First-principles data

Q: What does LDA give for Sc8Te (P-62m) (remark: doubtful: it includes the strain energy of another functional's geometry)?
A: The enthalpy of formation is -0.26 eV atom⁻¹.

Q: What does BEEF-vdW give for Zr3Ti3Sn2 (Pm)?
A: The enthalpy of formation is -0.27 eV atom⁻¹.

Q: What does PBEsol give for a sheet of TaMoSe4 (Cm) (1 layer) (remark: doubtful: it includes the strain energy of another functional's geometry)?
A: The enthalpy of formation is -0.75 eV atom⁻¹.

Task: estimate the PET-OMat-S (machine-learned potential) result for C15 Cr2Nb.
Answer: enthalpy of formation -0.04 eV atom⁻¹
Measurements on Cr2Nb (Fd-3m) find a formation enthalpy of -5 kcal/mol (298 K).

Q: What does r2SCAN give for Ni3Nb (R-3m)?
A: The enthalpy of formation is -0.24 eV atom⁻¹.
In experiments on Ni3Nb (δ), the formation enthalpy is -130 kJ/mol.

Q: What does PET-OMAD-S (machine-learned potential) give for Sn6Ru4Sc (I-42m)?
A: The enthalpy of formation is -0.28 eV atom⁻¹.

Task: estimate the SevenNet-l3i5 (machine-learned potential) result for NiFeNb3 (Fmmm).
Answer: enthalpy of formation 0.00 eV atom⁻¹

Q: What does PBEsol give for W2BaO6 (C2/m)?
A: The enthalpy of formation is -2.44 eV atom⁻¹.

Q: What does MS1 give for Ti3ZrN2 (Amm2) (remark: doubtful: it includes the strain energy of another functional's geometry)?
A: The enthalpy of formation is -1.29 eV atom⁻¹.

Task: estimate the SevenNet-0 (machine-learned potential) result for Zn4Ni11CoC2 (Fmmm).
Answer: enthalpy of formation -0.13 eV atom⁻¹

Q: What does r2SCAN give for Sn2MnY6 (P-62m)?
A: The enthalpy of formation is -0.54 eV atom⁻¹.

Q: What does SCAN+rVV10 give for a sheet of HgPtCl6 (C2/m) (1 layer)?
A: The enthalpy of formation is -0.62 eV atom⁻¹.

Q: What does HSE06 give for Rh3MnSc2 (Cmmm) (remark: doubtful: it includes the strain energy of another functional's geometry)?
A: The enthalpy of formation is -1.07 eV atom⁻¹.

Task: estimate the HSE06 result for GaZnNS (Pmc21).
Answer: enthalpy of formation -0.54 eV atom⁻¹

Q: What does PBEsol give for Mo6Ta2Ti (P-31m)?
A: The enthalpy of formation is -0.12 eV atom⁻¹.

Task: estimate the r2SCAN+D3(BJ) result for a sheet of TiZrTaSe6 (R3) (1 layer).
Answer: enthalpy of formation -1.15 eV atom⁻¹